Computed values

Crystal	Symmetry	experiment	Theory	K0 [GPa]
RaSiO3	P-1	-	DFT-r2SCAN	69
cubic diamond (carbon)	-	bulk modulus 442 GPa (diamond)	r2SCAN+rVV10	454
CsAuSi	P63/mmc	-	DFT-r2SCAN	23
LiCuBe4	F-43m	-	DFT-r2SCAN	105